Relaxed structures from a DFT study of these cases:
- an O vacancy with added 2 H near the interface of SiO2 on relaxed Si0.5Ge0.5(001)
- an O vacancy near the interface of SiO2 on relaxed Si0.5Ge0.5(001)

They can include metastable forms and reference structures, such as a clean host or a free molecule. Learned potentials proposed many of the starting structures, and made any amorphous part.

A periodic cell (Ge47H6O71Si89), relaxed in r2SCAN:
213
Lattice="11.1006 0 0 0 11.1006 0 0.0499 0.6202 30.3851" pbc="T T T"
O 10.437 5.539 0.116
O 10.958 0.37 0.325
O 5.372 9.191 0.4
O 3.532 10.965 0.449
Ge 6.642 1.165 0.525
Ge 1.682 7.324 0.48
Si 4.696 4.784 0.707
Si 6.618 6.304 0.737
Si 0.966 1.476 0.813
Si 9.932 10.282 0.808
Si 9.524 4.452 0.906
Si 5.853 8.308 1.703
Si 2.713 0.325 1.829
Ge 5.63 2.935 1.92
Si 2.852 5.745 1.88
Ge 0.108 8.572 1.925
Si 8.235 0.168 2.046
Ge 10.975 3.042 2.112
Si 8.197 5.654 2.322
Ge 4.236 7.189 3.227
Ge 4.129 1.594 3.293
Si 1.458 4.388 3.309
Ge 9.734 7.181 3.349
Si 6.979 9.746 3.296
Si 1.535 9.898 3.302
Ge 9.597 1.576 3.461
Si 6.938 4.172 3.55
Ge 5.535 11.184 4.643
Ge 0.04 0.129 4.695
Si 2.789 2.997 4.708
Ge 0.036 5.723 4.718
Ge 5.513 5.683 4.735
Si 2.86 8.535 4.699
Si 8.371 8.53 4.762
Si 8.326 2.923 4.927
Ge 1.434 1.568 6.092
Si 4.117 4.339 6.14
Ge 1.464 7.131 6.095
Ge 6.997 7.083 6.103
Si 4.163 9.884 6.116
Si 9.729 9.889 6.129
Ge 6.932 1.462 6.156
Si 9.737 4.353 6.155
Ge 0.042 2.974 7.514
Ge 5.546 2.954 7.507
Si 2.769 5.699 7.513
Si 8.349 5.693 7.517
Ge 0.041 8.528 7.511
Ge 5.586 8.524 7.487
Si 2.792 11.245 7.489
Si 8.35 11.211 7.525
Ge 4.134 1.549 8.907
Ge 9.712 1.549 8.886
Si 1.433 4.333 8.908
Si 6.986 4.319 8.888
Ge 4.156 7.11 8.873
Ge 9.706 7.107 8.901
Si 1.446 9.892 8.904
Si 6.987 9.868 8.901
Si 2.792 2.98 10.288
Si 8.361 2.964 10.264
Ge 5.558 5.686 10.265
Ge 11.111 5.672 10.289
Si 2.807 8.514 10.278
Si 8.324 8.513 10.277
Ge 5.581 11.243 10.286
Ge 0.033 11.251 10.298
Si 9.686 9.873 11.633
Ge 1.447 1.591 11.706
Ge 7.005 1.583 11.672
Si 4.148 4.337 11.669
Si 9.703 4.305 11.675
Ge 1.453 7.07 11.665
Ge 6.959 7.104 11.672
Si 4.17 9.874 11.661
Ge 5.596 3.035 13.05
Si 8.32 5.664 13.017
Ge 11.079 8.479 12.975
Si 8.366 11.249 13.034
Si 2.846 11.258 13.036
Ge 0.028 3.009 13.119
Si 2.786 5.644 13.099
Ge 5.531 8.501 13.088
Si 1.396 9.868 14.267
Ge 4.248 1.587 14.435
Ge 9.709 7.008 14.389
Si 7.007 9.876 14.388
Ge 9.693 1.573 14.462
Si 6.952 4.424 14.487
Ge 4.097 7.073 14.507
Si 1.443 4.33 14.58
Si 2.614 8.501 15.741
Si 8.375 8.494 15.702
Ge 0.074 11.217 15.747
Si 8.301 3.013 15.804
Ge 5.699 11.243 15.826
Si 2.813 2.874 15.91
Ge 5.582 5.801 15.971
Ge 11.123 5.751 15.974
Si 10.168 9.416 16.912
Ge 3.729 10.243 16.867
Si 1.985 0.84 16.964
Si 0.788 7.771 17.09
Si 7.129 1.551 17.186
Si 4.273 4.233 17.247
Si 7.09 7.258 17.219
Ge 9.83 4.111 17.3
H 10.894 3.005 17.517
H 7.992 6.296 17.899
O 8.374 0.913 18.076
H 3.933 9.846 18.323
Si 5.45 2.562 18.44
O 3.43 5.085 18.418
O 6.471 8.279 18.367
O 9.78 9.811 18.47
O 1.76 0.734 18.624
O 4.268 1.457 18.743
O 0.922 7.741 18.755
Si 8.904 10.964 19.186
O 0.998 5.262 19.414
Si 2.85 1.53 19.524
O 2.249 3.013 19.544
Si 2.436 4.587 19.598
Si 9.352 4.793 19.578
O 9.862 6.359 19.743
Si 0.349 6.687 19.836
Si 6.588 9.004 19.806
O 7.577 10.281 19.82
O 5.893 3.026 19.935
O 7.824 4.762 20.108
O 9.836 0.634 20.282
O 5.12 9.517 20.304
H 10.115 3.894 20.47
Si 6.528 4.183 20.851
O 7.117 7.942 20.92
O 3.11 1.05 21.029
O 5.481 5.399 20.968
O 2.93 4.949 21.087
O 3.79 7.4 21.123
O 0.725 7.12 21.343
Si 4.106 5.897 21.621
Si 4.297 8.874 21.551
Si 10.386 11.367 21.769
O 3.031 9.748 22.006
O 9.855 9.861 21.99
O 0.885 11.361 22.036
Si 2.49 11.262 22.219
O 6.835 3.503 22.278
Si 6.821 7.936 22.511
O 9.729 1.259 22.849
O 5.384 8.669 22.759
Si 0.52 6.892 22.928
O 6.83 6.427 23.068
O 4.135 5.803 23.232
O 11.009 5.441 23.285
O 7.951 8.702 23.336
Si 9.497 9.096 23.357
O 10.546 7.912 23.533
O 3.027 0.664 23.661
O 1.915 7.1 23.704
Si 6.5 3.049 23.793
O 5.09 2.28 23.904
Si 9.208 1.96 24.203
O 9.687 3.475 24.15
O 7.597 1.959 24.258
Si 3.16 6.356 24.404
Si 10.071 4.972 24.52
Si 7.139 5.901 24.571
O 9.623 10.034 24.627
Si 3.983 1.434 24.724
O 6.544 4.396 24.709
O 8.743 5.869 24.725
O 2.691 5.095 25.28
O 3.927 7.42 25.337
O 3.071 2.505 25.509
O 9.77 1.283 25.564
O 6.504 6.956 25.633
O 4.656 11.542 25.831
O 10.878 5.026 25.91
Si 10.151 10.845 25.875
O 0.655 10.681 26.023
Si 3.134 3.915 26.277
Si 5.178 7.583 26.351
O 5.264 9.149 26.769
O 4.586 4.201 26.923
Si 4.49 10.54 27.111
O 9.466 10.248 27.217
O 2.903 10.278 27.312
Si 1.438 10.911 27.427
O 2.145 3.866 27.527
Si 10.606 5.012 27.495
O 1.39 1.384 27.73
O 4.949 6.705 27.692
O 9.101 5.528 27.82
O 10.804 3.504 28.096
Si 5.141 5.146 28.108
O 0.563 6.044 28.174
Si 1.184 2.861 28.317
O 6.689 4.705 28.258
O 5.006 11.163 28.535
Si 10.146 9.694 28.578
O 0.611 10.152 28.593
O 10.189 8.096 28.738
Si 7.967 5.385 28.961
Si 0.157 7.043 29.388
O 4.394 4.957 29.532
O 7.445 6.789 29.633
H 7.412 2.298 29.672
O 9.321 10.324 29.81
O 1.595 2.851 29.87
O 8.572 4.432 30.143
Si 5.047 11.27 30.177
H 2.764 8.943 30.347

A periodic cell (Ge47H6O71Si89), relaxed in r2SCAN:
213
Lattice="11.1006 0 0 0 11.1006 0 0.0499 0.6202 30.3851" pbc="T T T"
O 10.422 5.536 0.109
O 10.937 0.381 0.323
O 5.35 9.19 0.432
O 3.52 10.976 0.446
Ge 6.633 1.168 0.531
Ge 1.665 7.327 0.462
Si 4.681 4.77 0.704
Si 6.598 6.298 0.721
Si 0.949 1.484 0.812
Si 9.918 10.29 0.817
Si 9.506 4.452 0.899
Si 5.849 8.299 1.716
Si 2.701 0.336 1.827
Ge 5.627 2.94 1.929
Si 2.84 5.751 1.866
Ge 0.105 8.581 1.919
Si 8.227 0.18 2.055
Ge 10.964 3.053 2.11
Si 8.185 5.665 2.309
Ge 4.226 7.19 3.224
Ge 4.12 1.603 3.292
Si 1.45 4.401 3.3
Ge 9.726 7.193 3.337
Si 6.976 9.754 3.298
Si 1.532 9.908 3.297
Ge 9.592 1.59 3.463
Si 6.936 4.186 3.549
Ge 5.533 0.097 4.639
Ge 0.042 0.146 4.69
Si 2.788 3.017 4.7
Ge 0.032 5.742 4.708
Ge 5.512 5.698 4.733
Si 2.861 8.55 4.694
Si 8.376 8.548 4.756
Si 8.328 2.945 4.927
Ge 6.931 1.482 6.149
Ge 1.436 1.591 6.085
Si 4.115 4.358 6.135
Ge 1.462 7.15 6.086
Ge 6.998 7.108 6.093
Si 4.165 9.903 6.111
Si 9.732 9.91 6.123
Si 9.739 4.378 6.15
Si 2.8 0.173 7.48
Ge 0.051 3.003 7.505
Ge 5.552 2.981 7.499
Si 2.771 5.724 7.505
Si 8.355 5.729 7.506
Ge 0.046 8.555 7.502
Ge 5.594 8.552 7.48
Si 8.356 11.238 7.516
Ge 4.141 1.58 8.9
Ge 9.719 1.582 8.873
Si 1.439 4.363 8.904
Si 6.99 4.36 8.868
Ge 4.16 7.14 8.86
Ge 9.715 7.139 8.897
Si 1.453 9.922 8.889
Si 6.996 9.897 8.893
Si 8.378 3.022 10.235
Si 2.803 3.014 10.284
Ge 0.026 5.711 10.287
Ge 5.561 5.721 10.254
Si 2.817 8.549 10.261
Si 8.337 8.548 10.273
Ge 0.047 11.287 10.281
Ge 5.597 11.28 10.274
Ge 7.02 1.655 11.63
Si 4.179 9.91 11.64
Si 9.705 9.917 11.62
Ge 1.459 1.624 11.696
Si 9.716 4.347 11.67
Si 4.151 4.38 11.666
Ge 1.474 7.111 11.661
Ge 6.968 7.134 11.658
Ge 5.611 3.08 13.031
Si 8.327 5.703 13.013
Ge 11.101 8.521 12.967
Si 2.863 11.292 13.022
Si 8.399 11.347 12.978
Ge 0.054 3.054 13.11
Si 2.801 5.692 13.113
Ge 5.541 8.541 13.061
Si 1.424 9.903 14.266
Si 7.014 9.991 14.275
Ge 4.263 1.632 14.41
Ge 9.714 7.061 14.374
Ge 9.73 1.625 14.462
Si 6.963 4.451 14.484
Ge 4.129 7.119 14.518
Si 1.45 4.371 14.593
Si 8.407 8.676 15.569
Ge 0.131 11.277 15.746
Si 8.316 3.043 15.802
Si 2.626 8.531 15.755
Ge 5.72 11.282 15.775
Si 2.86 2.925 15.906
Ge 5.626 5.847 15.986
Ge 11.092 5.77 15.986
Ge 3.777 10.276 16.85
Si 10.2 9.475 16.879
Si 2.052 0.886 16.967
Si 7.204 7.39 17.048
Si 0.783 7.781 17.088
Si 7.124 1.57 17.155
Si 4.264 4.309 17.282
H 8.406 6.555 17.338
Ge 9.707 4.224 17.377
H 10.701 3.152 17.867
O 8.329 0.931 18.106
H 4.03 9.915 18.308
Si 5.516 2.654 18.443
O 3.27 5.127 18.357
O 6.678 8.238 18.366
O 9.793 9.857 18.431
O 1.853 0.747 18.625
O 0.906 7.695 18.749
O 4.338 1.601 18.894
H 7.324 5.852 18.919
Si 8.92 10.986 19.189
Si 8.665 5.361 19.289
O 0.856 5.23 19.53
Si 2.868 1.59 19.568
O 2.181 3.035 19.552
Si 2.34 4.616 19.592
O 9.725 6.555 19.669
O 6.305 3.085 19.795
Si 0.234 6.695 19.833
Si 6.694 8.957 19.811
O 7.645 10.256 19.869
O 9.872 0.62 20.296
O 5.202 9.449 20.255
O 8.25 4.581 20.679
O 7.188 7.894 20.949
Si 6.721 4.096 20.973
O 2.987 4.96 21.023
O 5.601 5.273 20.967
O 3.076 1.089 21.076
O 3.938 7.342 21.126
O 0.604 7.15 21.336
Si 4.381 8.843 21.523
Si 4.217 5.819 21.588
Si 10.394 11.334 21.788
O 3.1 9.724 21.928
O 9.826 9.841 22.023
O 0.894 11.265 22.055
Si 2.504 11.209 22.216
O 6.719 3.298 22.354
Si 6.865 7.897 22.539
O 5.457 8.697 22.751
O 9.754 1.244 22.867
Si 0.519 6.886 22.926
O 6.794 6.388 23.098
O 4.187 5.689 23.2
O 10.97 5.454 23.282
O 8.016 8.59 23.395
Si 9.534 9.08 23.407
O 1.969 7 23.612
O 10.655 7.964 23.622
O 3.032 0.568 23.676
Si 6.49 2.951 23.902
O 5.084 2.198 24.053
O 9.652 3.471 24.135
Si 9.232 1.939 24.225
Si 3.194 6.259 24.347
O 7.622 1.889 24.353
Si 10.05 4.961 24.517
Si 7.127 5.86 24.598
O 6.562 4.343 24.748
O 8.731 5.864 24.738
O 9.598 10.055 24.656
Si 3.938 1.336 24.782
O 2.726 5.007 25.24
O 3.935 7.347 25.281
O 2.997 2.404 25.542
O 9.855 1.297 25.578
O 6.492 6.901 25.672
O 10.864 4.996 25.905
Si 10.164 10.846 25.903
O 4.597 11.437 25.88
O 0.66 10.624 26.072
Si 3.109 3.834 26.271
Si 5.137 7.506 26.353
O 5.206 9.058 26.819
O 4.56 4.075 26.944
O 9.448 10.275 27.242
Si 4.456 10.459 27.171
O 2.873 10.221 27.42
O 2.098 3.851 27.505
Si 10.582 4.997 27.489
Si 1.417 10.88 27.486
O 4.862 6.603 27.667
O 1.363 1.359 27.762
O 9.074 5.511 27.807
O 10.774 3.494 28.105
Si 5.105 5.059 28.107
O 0.531 6.043 28.162
Si 1.154 2.848 28.32
O 6.667 4.669 28.251
Si 10.105 9.693 28.602
O 5.014 11.117 28.558
O 10.149 8.092 28.737
O 0.57 10.145 28.651
Si 7.939 5.368 28.948
Si 0.129 7.042 29.376
O 4.38 4.888 29.545
O 7.412 6.774 29.611
H 7.397 2.294 29.671
O 9.28 10.316 29.838
O 1.578 2.86 29.87
O 8.552 4.43 30.14
Si 5.04 11.264 30.195
H 2.748 8.942 30.324

A periodic cell (Ge47H6O71Si89), relaxed in r2SCAN:
213
Lattice="11.1006 0 0 0 11.1006 0 0.0499 0.6202 30.3851" pbc="T T T"
O 10.444 5.552 0.113
O 10.964 0.384 0.322
O 5.379 9.205 0.397
O 3.538 10.979 0.445
Ge 6.648 1.18 0.522
Ge 1.689 7.338 0.476
Si 4.703 4.799 0.703
Si 6.625 6.319 0.732
Si 0.971 1.49 0.81
Si 9.937 10.296 0.805
Si 9.529 4.465 0.903
Si 5.858 8.323 1.7
Si 2.719 0.339 1.825
Ge 5.636 2.95 1.917
Si 2.858 5.759 1.875
Ge 0.114 8.586 1.922
Si 8.24 0.182 2.043
Ge 10.98 3.057 2.109
Si 8.203 5.669 2.318
Ge 4.241 7.203 3.223
Ge 4.134 1.608 3.289
Si 1.464 4.402 3.305
Ge 9.739 7.196 3.345
Si 6.985 9.76 3.293
Si 1.541 9.912 3.298
Ge 9.602 1.59 3.457
Si 6.944 4.186 3.546
Ge 5.54 0.097 4.64
Ge 0.045 0.143 4.691
Si 2.794 3.012 4.704
Ge 0.041 5.737 4.714
Ge 5.519 5.697 4.731
Si 2.866 8.549 4.695
Si 8.377 8.544 4.758
Si 8.332 2.938 4.923
Ge 1.44 1.582 6.088
Si 4.122 4.353 6.136
Ge 1.47 7.145 6.09
Ge 7.002 7.097 6.099
Si 4.169 9.898 6.112
Si 9.735 9.903 6.125
Ge 6.938 1.476 6.152
Si 9.743 4.367 6.151
Si 2.798 0.159 7.486
Ge 0.048 2.988 7.51
Ge 5.552 2.968 7.503
Si 2.774 5.713 7.509
Si 8.355 5.707 7.513
Ge 0.046 8.542 7.507
Ge 5.592 8.538 7.483
Si 8.355 11.225 7.521
Ge 4.139 1.563 8.903
Ge 9.718 1.563 8.882
Si 1.438 4.347 8.904
Si 6.992 4.332 8.884
Ge 4.161 7.124 8.869
Ge 9.712 7.121 8.896
Si 1.452 9.906 8.9
Si 6.992 9.882 8.897
Si 2.798 2.993 10.284
Si 8.366 2.978 10.26
Ge 0.016 5.686 10.284
Ge 5.563 5.7 10.261
Si 2.812 8.528 10.274
Si 8.33 8.526 10.273
Ge 0.038 11.265 10.294
Ge 5.587 11.257 10.281
Si 9.692 9.887 11.629
Ge 1.453 1.605 11.701
Ge 7.01 1.597 11.668
Si 9.709 4.319 11.67
Si 4.153 4.351 11.665
Ge 1.459 7.084 11.661
Ge 6.965 7.117 11.667
Si 4.176 9.887 11.657
Ge 5.602 3.049 13.046
Si 8.326 5.678 13.013
Ge 11.085 8.492 12.97
Si 2.852 11.272 13.031
Si 8.372 11.262 13.03
Ge 0.034 3.023 13.115
Si 2.791 5.658 13.095
Ge 5.536 8.515 13.083
Si 1.402 9.881 14.262
Ge 4.254 1.601 14.43
Ge 9.715 7.022 14.384
Si 7.013 9.889 14.384
Ge 9.699 1.587 14.458
Si 6.958 4.438 14.483
Ge 4.103 7.086 14.502
Si 1.448 4.344 14.576
Si 2.62 8.515 15.737
Si 8.381 8.508 15.698
Ge 0.08 11.231 15.742
Si 8.307 3.027 15.799
Ge 5.705 11.257 15.821
Si 2.818 2.888 15.905
Ge 0.028 5.765 15.97
Ge 5.588 5.815 15.966
Si 10.174 9.43 16.907
Ge 3.735 10.257 16.863
Si 1.991 0.854 16.96
Si 0.795 7.785 17.085
Si 7.136 1.564 17.181
Si 4.279 4.247 17.241
Si 7.096 7.271 17.215
Ge 9.835 4.125 17.296
H 10.9 3.02 17.511
H 7.999 6.309 17.894
O 8.381 0.927 18.071
H 3.94 9.861 18.319
Si 5.457 2.577 18.435
O 3.435 5.099 18.412
O 6.477 8.291 18.363
O 9.787 9.826 18.466
O 1.767 0.748 18.619
O 4.274 1.473 18.741
O 0.93 7.757 18.75
Si 8.91 10.978 19.181
O 1.004 5.278 19.408
Si 2.855 1.546 19.52
O 2.253 3.028 19.537
Si 2.441 4.602 19.592
Si 9.36 4.809 19.574
O 9.868 6.375 19.736
Si 0.355 6.703 19.83
Si 6.595 9.017 19.801
O 7.583 10.294 19.814
O 5.905 3.04 19.929
O 7.833 4.779 20.107
O 9.842 0.649 20.279
O 5.127 9.531 20.299
H 10.123 3.912 20.468
Si 6.535 4.197 20.847
O 7.124 7.957 20.918
O 3.112 1.068 21.027
O 5.486 5.411 20.961
O 2.935 4.964 21.081
O 3.796 7.415 21.121
O 0.729 7.136 21.338
Si 4.304 8.889 21.547
Si 4.112 5.91 21.616
Si 10.391 11.382 21.766
O 3.038 9.764 22.001
O 9.858 9.876 21.987
O 0.89 11.372 22.033
Si 2.496 11.277 22.215
O 6.84 3.519 22.275
Si 6.827 7.951 22.508
O 9.736 1.275 22.847
O 5.391 8.686 22.755
Si 0.526 6.906 22.923
O 6.833 6.442 23.065
O 4.14 5.812 23.227
O 11.011 5.455 23.279
O 7.958 8.713 23.335
Si 9.503 9.11 23.354
O 10.555 7.928 23.529
O 3.032 0.678 23.657
O 1.922 7.11 23.698
Si 6.506 3.064 23.789
O 5.095 2.295 23.901
Si 9.214 1.974 24.2
O 9.693 3.49 24.15
O 7.602 1.974 24.253
Si 3.167 6.367 24.399
Si 10.076 4.987 24.516
Si 7.144 5.916 24.567
O 9.629 10.047 24.624
Si 3.989 1.447 24.72
O 6.55 4.411 24.706
O 8.748 5.885 24.72
O 2.699 5.107 25.276
O 3.933 7.433 25.33
O 3.076 2.517 25.508
O 9.774 1.296 25.561
O 6.51 6.97 25.63
O 4.662 11.555 25.827
O 10.885 5.045 25.906
Si 10.156 10.859 25.872
O 0.661 10.696 26.02
Si 3.141 3.927 26.274
Si 5.183 7.597 26.346
O 5.268 9.162 26.766
O 4.593 4.212 26.92
Si 4.496 10.554 27.107
O 9.471 10.261 27.214
O 2.909 10.293 27.309
Si 1.443 10.926 27.423
O 2.152 3.881 27.524
Si 10.613 5.029 27.491
O 1.395 1.399 27.727
O 4.952 6.718 27.687
O 9.108 5.545 27.816
O 10.811 3.52 28.09
Si 5.148 5.159 28.104
O 0.57 6.06 28.171
Si 1.19 2.877 28.313
O 6.696 4.72 28.252
O 5.012 11.177 28.531
Si 10.151 9.708 28.575
O 0.617 10.167 28.59
O 10.195 8.11 28.737
Si 7.973 5.4 28.956
Si 0.164 7.057 29.386
O 4.402 4.97 29.529
O 7.451 6.804 29.629
H 7.417 2.313 29.668
O 9.326 10.338 29.807
O 1.6 2.866 29.867
O 8.578 4.447 30.139
Si 5.053 11.284 30.173
H 2.771 8.958 30.343

A periodic cell (Ge47H6O71Si89), relaxed in r2SCAN:
213
Lattice="11.1006 0 0 0 11.1006 0 0.0499 0.6202 30.3851" pbc="T T T"
O 10.461 5.499 0.095
O 10.958 0.379 0.328
O 5.357 9.194 0.422
O 3.524 10.979 0.446
Ge 6.644 1.163 0.529
Ge 1.679 7.324 0.467
Si 4.693 4.777 0.711
Si 6.607 6.305 0.733
Si 0.959 1.489 0.83
Si 9.929 10.295 0.816
Si 9.518 4.445 0.894
Si 5.853 8.306 1.712
Si 2.713 0.334 1.833
Ge 5.639 2.937 1.925
Si 2.851 5.747 1.873
Ge 0.113 8.578 1.917
Si 8.237 0.175 2.058
Ge 10.962 3.047 2.125
Si 8.203 5.662 2.308
Ge 4.24 7.184 3.228
Ge 4.139 1.595 3.294
Si 1.463 4.389 3.304
Ge 9.744 7.184 3.341
Si 6.989 9.743 3.3
Si 1.544 9.899 3.298
Ge 9.601 1.576 3.474
Si 6.955 4.177 3.545
Ge 5.549 11.186 4.642
Ge 0.055 0.131 4.696
Si 2.802 3.003 4.704
Ge 0.051 5.729 4.711
Ge 5.529 5.685 4.733
Si 2.874 8.539 4.696
Si 8.388 8.532 4.76
Si 8.338 2.932 4.931
Ge 1.454 1.571 6.09
Si 4.134 4.341 6.136
Si 9.76 4.358 6.149
Ge 1.482 7.132 6.088
Ge 7.017 7.085 6.101
Si 4.183 9.886 6.112
Si 9.748 9.889 6.127
Ge 6.948 1.464 6.153
Ge 0.066 2.982 7.51
Ge 5.569 2.958 7.502
Si 2.791 5.704 7.508
Si 8.381 5.7 7.511
Ge 0.066 8.531 7.504
Ge 5.61 8.532 7.485
Si 8.372 11.216 7.52
Si 2.818 11.25 7.485
Ge 4.164 1.552 8.903
Ge 9.741 1.552 8.879
Si 1.458 4.339 8.905
Si 7.023 4.319 8.872
Ge 4.183 7.113 8.867
Ge 9.739 7.112 8.899
Si 1.476 9.891 8.893
Si 7.016 9.873 8.899
Ge 5.607 5.695 10.241
Si 2.825 2.986 10.277
Si 8.395 2.97 10.257
Ge 0.044 5.682 10.293
Si 2.837 8.518 10.273
Si 8.363 8.521 10.273
Ge 0.067 11.25 10.281
Ge 5.615 11.25 10.286
Si 4.203 4.349 11.633
Si 9.73 9.878 11.628
Ge 1.484 1.585 11.682
Ge 7.048 1.589 11.672
Si 9.731 4.313 11.672
Ge 1.491 7.081 11.674
Ge 7.001 7.107 11.662
Si 4.204 9.874 11.654
Ge 5.63 3.049 13.031
Si 8.352 5.674 13.025
Ge 11.113 8.491 12.99
Si 2.879 11.258 13.024
Si 8.417 11.253 13.03
Ge 0.074 3.006 13.085
Si 2.875 5.662 13.07
Ge 5.579 8.507 13.074
Si 1.444 9.876 14.28
Ge 4.297 1.583 14.407
Ge 9.753 1.579 14.448
Ge 9.751 7.007 14.403
Si 7.064 9.866 14.376
Si 1.549 4.306 14.492
Si 6.968 4.433 14.487
Ge 4.168 7.09 14.516
Si 8.381 8.477 15.741
Si 8.333 3.012 15.757
Si 2.684 8.515 15.752
Ge 0.125 11.234 15.76
Ge 5.752 11.25 15.788
Si 2.872 2.868 15.881
Ge 0.181 5.722 15.868
Ge 5.615 5.802 16.029
Si 10.214 9.423 16.898
Ge 3.799 10.27 16.862
Si 2.051 0.854 16.967
Si 0.85 7.762 17.069
Si 7.131 1.577 17.153
Ge 9.787 4.264 17.178
Si 4.218 4.27 17.273
Si 7.082 7.278 17.345
H 9.791 7.108 17.393
H 10.562 3.269 18.047
O 8.346 0.914 18.07
Si 8.974 6.211 18.289
H 4.013 9.915 18.327
Si 5.5 2.659 18.438
O 3.225 5.083 18.358
O 6.363 8.325 18.415
O 9.79 9.826 18.451
O 1.854 0.746 18.627
O 0.978 7.67 18.735
O 4.335 1.608 18.934
Si 8.898 10.969 19.169
O 0.779 5.222 19.48
Si 2.854 1.587 19.585
O 2.151 3.026 19.6
Si 2.263 4.61 19.584
O 9.726 6.672 19.71
O 6.272 3.162 19.773
Si 0.251 6.716 19.829
Si 6.541 9.054 19.848
O 7.583 10.278 19.826
O 9.82 0.621 20.286
O 5.101 9.604 20.381
O 7.991 4.89 20.507
Si 6.567 4.24 20.918
O 5.4 5.357 20.909
O 2.821 5.04 21.034
H 8.331 5.661 20.969
O 7.055 7.964 20.955
O 3.044 1.076 21.094
O 3.798 7.437 21.103
O 0.63 7.126 21.343
Si 4.049 5.912 21.572
Si 4.259 8.906 21.586
Si 10.322 11.353 21.786
O 2.971 9.752 22.03
O 9.798 9.841 22.006
O 0.816 11.354 22.083
O 6.633 3.45 22.312
Si 2.42 11.262 22.258
Si 6.762 7.953 22.552
O 5.329 8.683 22.809
O 9.627 1.232 22.859
Si 0.455 6.864 22.924
O 6.786 6.42 23.06
O 4.087 5.794 23.184
O 10.931 5.413 23.265
O 7.904 8.697 23.379
Si 9.457 9.082 23.379
O 10.489 7.882 23.549
O 2.949 0.635 23.712
O 1.856 7.044 23.696
Si 6.395 3.034 23.843
O 4.987 2.278 23.992
Si 9.12 1.942 24.213
O 9.609 3.454 24.15
O 7.509 1.953 24.286
Si 3.119 6.312 24.377
Si 10.011 4.947 24.514
Si 7.085 5.894 24.575
O 9.617 10.014 24.647
O 6.475 4.4 24.731
O 8.687 5.852 24.724
Si 3.897 1.396 24.783
O 2.692 5.032 25.248
O 3.873 7.382 25.317
O 9.688 1.271 25.574
O 2.974 2.441 25.591
O 6.453 6.962 25.622
O 10.835 5.004 25.895
Si 10.108 10.847 25.896
O 4.607 11.5 25.857
O 0.615 10.723 26.057
Si 3.093 3.88 26.297
Si 5.112 7.553 26.345
O 5.185 9.109 26.792
O 4.552 4.136 26.942
Si 4.442 10.513 27.144
O 9.424 10.237 27.233
O 2.852 10.289 27.363
O 2.1 3.898 27.545
Si 10.575 5.029 27.484
Si 1.392 10.934 27.466
O 4.889 6.654 27.672
O 1.344 1.403 27.79
O 9.07 5.544 27.806
O 10.772 3.536 28.121
Si 5.113 5.104 28.107
O 0.53 6.087 28.127
O 6.67 4.694 28.244
Si 1.15 2.892 28.349
O 4.995 11.14 28.549
Si 10.101 9.696 28.6
O 0.564 10.155 28.616
O 10.144 8.101 28.782
Si 7.942 5.385 28.951
Si 0.143 7.047 29.379
O 4.387 4.928 29.543
O 7.417 6.787 29.621
H 7.414 2.289 29.673
O 9.286 10.345 29.829
O 1.575 2.893 29.898
O 8.554 4.437 30.134
Si 5.041 11.269 30.188
H 2.759 8.941 30.326
